Simulation summary

Compound; Space group; Case; Theory; Remark; Result
Ta3WMo8; Immm; -; SCAN+rVV10; doubtful: it includes the strain energy of another functional's geometry; formation energy -0.14 eV/atom
Zn₃SSe₂ (010) surface; Cc; 17.6-Å-thick slab; DFT-LDA; doubtful: it includes the strain energy of another functional's geometry; surface energy 0.64 J/m2